Simulation summary

Calculations on CCrTi₃ [#129] with DFT (r2SCAN) (remark: the magnetic order is undecided) yield a highest magnetic moment on any atom of 1.88 Bohr magnetons, a magnetic polarization J of 0.00 T and a magnitude of the spin polarisation P at the Fermi energy of 0.00 %. Calculations on a (101)-oriented surface of As₂FeNi [#11] with DFT (r2SCAN) yield a specific surface energy of 0.9 J/m2.